Simulation summary

## the reaction CH2C(CH2)NH2* → CH2C(CH2)NH* + H* on Si-terminated NiSi2(111)
r2SCAN+rVV10//rev-vdW-DF2 results
remark: the same calculation in rev-vdW-DF2 missed its lab check
forward activation barrier from the adsorbed reactant: 0.81 eV

## CF3COOH on a clean silicon (100) surface, p(2×2) reconstruction with asymmetric (buckled) dimers, coverage 0.85 per nm², intact
r2SCAN+rVV10 results
remark: at best metastable, as a reacted form is lower in r2SCAN+rVV10
shortest C-Si bond length between adsorbate and surface: 1.99 Å
shortest O-Si bond length between adsorbate and surface: 1.72 Å
largest C-O bond length change upon adsorption: 0.229 Å
largest change in C–C bond distance upon adsorption: -0.019 Å
largest C-F bond length change upon adsorption: 0.019 Å

## the Σ25 (710)[001] symmetric tilt grain boundary in bcc Fe
DFT-PBEsol results
remark: the same calculation in r2SCAN missed its lab check
grain-boundary energy, γGB: 1.414 J/m^2

## the gas-phase addition MoO2Cl2 + NH3 → MoO(NH2)(OH)Cl2
ωB97M-V//ωB97X-D3(BJ) results
remark: not checked against measurements
ΔHr(T = 298 K): 26.6 kJ mol⁻¹
reaction free energy ΔG at 100 °C and 1 bar: 79.8 kJ mol⁻¹
reaction free energy ΔG at 200 °C and 1 bar: 94.0 kJ mol⁻¹
reaction free energy ΔG at 300 °C and 1 bar: 107.8 kJ mol⁻¹
reaction free energy ΔG at 400 °C and 1 bar: 121.4 kJ mol⁻¹

## MoO2Cl/Mo(110)
RPBE//rev-vdW-DF2 results
remark: the same calculation in rev-vdW-DF2 missed its lab check on binding energies; some starts fell apart, so it may be short-lived
harmonic-oscillator adsorption free energy at 10 Pa, 200 °C: -2.30 eV
harmonic-oscillator adsorption free energy at 10 Pa, 300 °C: -2.00 eV
harmonic-oscillator adsorption free energy at 10 Pa, 400 °C: -1.70 eV

## amorphous Si3N4 with 4.3 NH2 and 4.3 NH per nm², MoO2Br2 adsorbed on a full inhibitor layer of acetylacetone (enol) (bound by Hacac + NH2* → C5H7O2* + NH3; 3.4 per nm²), 1.16 nm² cell, gas at 10 Pa
transition-state theory on rev-vdW-DF2//r2SCAN+rVV10 results
remark: not checked against measurements; one patch of a glass that a learned potential made; the slab has a lower form; with estimated vibrations
log10 of the equilibrium fractional coverage by the intact molecule at 400 °C, ignoring reactions: -7.3

## H2SO4-mediated Si–O bond hydrolysis in Si(OH)2F–OSi(OH)3 (SiO2 cluster model) in water, 3 further explicit waters, etchant at 1 mol/L, its parts already together, associative path
ωB97M-V/C-PCM//B3LYP-D4 results
remark: this method missed its lab check
relative free energy ΔG of the adduct INT3 at 25 °C with the separated reactants as reference: 51.2 kJ mol⁻¹
G(TS4) − G(separated reactants) for Si-O cleavage at 25 °C: 52.8 kJ mol⁻¹
G(product complex) − G(separated reactants) at 25 °C: 22.8 kJ mol⁻¹

## aqueous [Si(C6H4NO2)(OH)3], trigonal bipyramidal, singlet, ligand bound by 1 carboxyl O and 1 ring N; ligand, in any protonation state: picolinate
ωB97M-V/SMD//B3LYP-D4 with no outer waters results
net atomic charge of silicon from intrinsic atomic orbitals: 1.88 e
intrinsic atomic orbital charge on the picolinate ligand: -0.33 e
IAO charge per coordinated OH group (avg.): -0.52 e
most positive H atomic charge (IAO): 0.415 e

## silylation channel of the gas-phase CuCl + SiH2Cl2 reaction leading to Cu(SiHCl2) + HCl
r2SCAN-D4//ωB97X-D3(BJ) results
remark: not checked against measurements
ΔHr(T = 298 K): 44.7 kJ mol⁻¹

## clean β-Mo2N(001) surface, surface N atom (bonded to 5 Mo; level with the surface's top heavy atom; one of 8 alike)
r2SCAN+rVV10 results
minimum bond distance r_min(N–Mo): 2.14 Å
d_max(N–Mo): 2.18 Å

## S at the Rh/TaN coincidence phase boundary, (111) plane of Rh against the Ta-terminated (0001) plane of WC-type TaN, one solute atom per 1.00 nm², matched at 16:13 surface cells, rotated by 13.9°, TaN strained by 1.5% and 1.5%
DFT-r2SCAN results
remark: not checked against measurements; an idealized interface, with no sites tried inside the TaN; the host has moments that may be an artifact; the conductor would break within itself first
fracture-surface segregation energy of a solute in Rh, from a bulk substitutional site to the Rh fracture surface, negative if bound: -3.52 eV

## trigonal Ni2Al3 (P-3m1), aluminum-site titanium (TiAl), the 1a Al site
DFT-r2SCAN results
remark: not checked against measurements
ΔEf relative to the most stable Ti site (Ni-rich limit set by E_f = 0 for a native defect): 0.20 eV
ΔEf relative to the most stable Ti site (Al-rich limit set by E_f = 0 for a native defect): 0.85 eV
formation energy above that of the most favorable Ti site, for chemical potentials at the middle of their allowed range: 0.53 eV

## interstitial fluorine in amorphous indium gallium zinc oxide (In:Ga:Zn = 2:1:1), Fermi level at the conduction band minimum, against ½F2
HSE06 (relaxed in HSE06) results
remark: a learned potential made the glass; not checked against measurements
standard deviation of the formation energy over sites, charge state -1: 0.18 eV

## rock salt-type AlN:Be,Si (12.5% Be, 12.5% Si, relative to all cations), stress-free, one quasi-random Al36Be6Si6N48 cell
r2SCAN+rVV10 results
remark: this method missed its lab check
total energy difference with respect to the wurtzite phase: 411.1 meV per formula unit

## CH4 on the OH/H-terminated Si0.5Ge0.5(100) surface (OH on each dimer's Si, H on its Ge, on alternate sides of the row), coverage 0.82 per nm², intact
RPBE-D3//r2SCAN+rVV10 results
remark: not checked against measurements; one random arrangement of the alloy
adsorption energy, defined as E(adsorbate/surface) − E(surface) − E(free adsorbate): -0.15 eV

## gaseous SiCl2(NCMe), name: (acetonitrile)dichlorosilicon
ωB97M-V//ωB97X-D3(BJ) results
contribution of silicon 3s atomic orbitals to the molecular orbital that loses an electron on vertical ionization: 34 %
contribution of chlorine 3p atomic orbitals to the molecular orbital that loses an electron on vertical ionization: 32 %
contribution of silicon 3p atomic orbitals to the molecular orbital that loses an electron on vertical ionization: 28 %
hole-orbital RMS radius (vertical ionisation): 1.9 Å

## non-polar orthorhombic (Pbcn) HfO2, clamped to the polar phase's (001) plane at 0% biaxial strain, in its own lowest orientation
DFT-PBEsol results
remark: not checked against measurements
shortest lattice parameter of the pseudocubic cell: 5.018 Å
intermediate-length cell edge in the pseudocubic setting: 5.228 Å
long-axis lattice parameter of the pseudocubic cell: 5.620 Å

## clean TiN(100), bis(ethylcyclopentadienyl)ruthenium adsorbed on a full inhibitor layer of trimethoxy(propyl)silane (bound by Si(nPr)(OMe)3 → SiC5H13O2* + CH3O*; 1.7 per nm²), 1.78 nm² cell
rev-vdW-DF2//r2SCAN+rVV10 results
remark: not checked against measurements; its electronic state is in doubt
molecular E_ads, negative for exothermic adsorption: -0.59 eV

## phosphosilicate glass (PSG) with P:Si = 1:8 (Si32P4O74 model), one triplet O2 molecule, at one cell's bottleneck, in a ring of 9 Si, 1 P and 10 O atoms, centred 2.06 Å from the nearest atom of the undisturbed glass, closest contact O to O 2.51 Å, at the transition state
r2SCAN+rVV10 results
remark: the glass is a bond-switching model; the search can miss sites where the gas takes an electron or reacts
highest harmonic normal-mode frequency of the gas species with the glass network fixed: 1630 cm-1
2nd highest harmonic eigenfrequency of the guest with the glass immobilised: 290 cm-1
3rd highest harmonic normal-mode frequency of the gas species with the glass network fixed: 240 cm-1
4th highest harmonic frequency of the guest (host atoms fixed): 160 cm-1
5th highest harmonic frequency of the guest (host atoms fixed): 140 cm-1

## low quartz (SiO2), missing silicon atom paired with silicon-site carbon (VSi–CSi), charge -3, spin 1/2, about C1 symmetry, nucleus: O with 2 Si at 1.59 to 1.64 Å, 4.84 Å from the atom with the most spin
DFT-HSE06 results
remark: HSE06, which gave the structure, may spread the hole too far
isotropic ¹⁷O HFCC: -14.4 MHz
¹⁷O axial hyperfine parameter b with A∥ = a + 2b: -2.54 MHz
oxygen-17 quadrupole coupling constant (QCC): -5.48 MHz
η: 0.18
∫(ρ↑ − ρ↓) dV over the atom's Voronoi cell: 0.014 electrons
s-orbital spin population in the atom's PAW sphere: 0.002 electrons

## cubic OsAl (Pm-3m), bound F–vacancy pair, with the vacancy on the Os site,, F next to 2 Al
DFT-r2SCAN results
smallest ħω of the three localized F modes in a rigid host lattice: 11 meV
F vibrational energy ħω (middle of three modes, frozen host lattice): 26 meV
highest vibrational mode energy ħω of F (host atoms fixed): 36 meV

## aqueous cleavage of the Si-Si bond of Si(NH2)3-SiH3 (a cluster model of silicon-rich nitride) by HF, 3 further explicit waters, etchant at 1 mol/L, associative path
DLPNO-CCSD(T)/CBS//B3LYP-D4 plus ωB97M-V/SMD solvation results
remark: this method missed its lab check
G(product complex) − G(separated reactants) at 25 °C: -155.1 kJ mol⁻¹

## MoSi2 (I4/mmm), free-standing 0.68 nm thick (110) film, 3 atomic layers
RPBE on rescaled r2SCAN geometries results
remark: this method missed its lab check on elements' work functions
WF: 4.06 eV

## gas-phase reaction Al(CF3)Cl2 → Al(CF3)Cl + Cl
a collision-limit estimate on ωB97M-V//PBE0-D3(BJ) results
remark: not checked against measurements
upper limit of log10 k∞ (k∞ in s⁻¹) at 200 °C: -37.4
upper limit of log10 k∞ (k∞ in s⁻¹) at 300 °C: -27.9
upper limit of log10 k∞ (k∞ in s⁻¹) at 400 °C: -21.3

## perovskite LaAlO3, (001) film at -1% biaxial strain, space group I4/mcm, pseudocubic axes a ≤ b, single domain at 0 K and fixed strain
DFT-PBEsol results
remark: not checked against measurements
directionally averaged static relative permittivity εr: 25.8
static dielectric constant εs normal to the film plane: 27.3
εa(0): 25.1
static εr along b: 25.1
static permittivity εc: 27.3

## MoCl5* + Si* -> MoCl4* + SiCl* step on the Si-terminated Mo3Si(110) slab
rev-vdW-DF2 results
remark: this method missed its lab check; a lower path, on which other bonds change too, may exist
activation energy relative to the separately adsorbed reactants: 0.68 eV

## a single Ir adatom at an A step (with a square microfacet), with Mg in every second site of its edge, of Ir(111)
r2SCAN+rVV10 results
remark: this method missed its lab check on barriers; the adatom is metastable, as it's lower once it enters or rearranges the surface; the added element's arrangement is assumed
terrace hopping barrier, upper terrace: 0.470 eV
hop barrier for an adatom attached at the step's foot, moving along the step: 1.439 eV
step-edge crossing barrier for a downward hop, referenced to the adatom at the upper edge: 1.155 eV
ES barrier for descent by hopping, E_saddle(step) − E_saddle(terrace): 0.402 eV
step-edge exchange barrier for downward transport, referenced to the adatom at the upper edge: 0.182 eV
Schwoebel barrier for exchange at the step edge (descent saddle less terrace saddle): -0.571 eV

## wurtzite GaN (P63mc), interstitial N next to interstitial N, charge +1, spin 1/2, about C1 symmetry, nucleus: Ga with 4 N at 1.91 to 1.96 Å, 2.45 Å from the atom with the most spin
DD-PBE0 on HSE06 geometries results
remark: the isotropic part lacks core polarization
⁶⁹Ga isotropic hyperfine coupling: 38.2 MHz
b(⁶⁹Ga) (axial hf term, A∥ = a + 2b): 2.99 MHz

## the gas-phase dissociative ionization e⁻ + AlCl3(C2H4) → AlCl2(C2H4)⁺ + Cl + 2 e⁻
r2SCAN-D4//ωB97X-D3(BJ) results
remark: not checked against measurements
thermochemical threshold at 0 K: 11.60 eV

## ferroelectric LiNbO3, interstitial zinc atom (Zn_i), in the growth that favours it most, with chemical potentials relative to the elements of 0 eV for Zn
r2SCAN with HSE06 band edges + a polaron self-interaction correction results
remark: a lower state may be missing; not checked against measurements
defect formation energy at the valence band maximum (q = +1): -2.11 eV

## a-In-Ga-O (cation ratio In:Ga = 2:1), Ga atom (bonded to 5 O; to 6 O without the defect; 2.13 Å from the defect) at an O vacancy (charge +2; the missing O was bonded to 1 In and 2 Ga; nearest metals Ga at 2.1 Å, In at 2.4 Å, Ga at 2.6 Å, In at 3.3 Å and In at 3.3 Å)
HSE06 on r2SCAN geometries results
remark: such values missed their lab check; a learned potential made the glass
⁷¹Ga C_Q: -17.8 MHz

## a-In-Zn-O (cation ratio In:Zn = 2:1), In atom (bonded to 5 O; 3.38 Å from the defect) at an O vacancy (charge +2; the missing O was bonded to 3 In and 1 Zn; nearest metals Zn at 1.9 Å, In at 2.1 Å, In at 2.4 Å, In at 2.9 Å and In at 3.3 Å)
DFT-r2SCAN results
remark: such values missed their lab check, which had only other elements; a learned potential made the glass; includes a lasting rearrangement of the glass
indium-115 quadrupolar coupling C_Q: -197 MHz
quadrupole asymmetry parameter η: 0.06